Simulation summary

amorphous Al2O3, reaction Al-O + H2 → Al-H + H-O of one molecule with one Al-O bond, at one 1.79 Å bond picked as typical, with the attacked Al bonded to 5 O, and the leaving O to 3 Al at angles of 121° and 129° to the bond, with the molecule beside it, before it reacts
functional: r2SCAN+rVV10
remark: a learned potential made the glass
Bader atomic charge Q of the attacked aluminum centre: 2.50 e
Bader charge of the leaving oxygen: -1.65 e
Bader charge of the molecule-derived attacking H: -0.04 e
Bader charge q(H) of the transferred atom: -0.02 e